First-principles data

HfO2 (Pca2_1, No. 29), V(O)-Y(Hf), charge +2, spin 1/2, on the O site with 3 Hf at a mean 2.10 Å, about C1 symmetry, nucleus: Hf with 7 O at 2.05 to 2.21 Å, 2.13 Å from the atom with the most spin
functional: PBEsol on HSE06 geometries
remark: the electron may be partly the host's own; the isotropic part lacks core polarization
Hf-177 isotropic HFCC: -17.1 MHz
¹⁷⁷Hf anisotropic hyperfine parameter b (A∥ = a + 2b): 0.42 MHz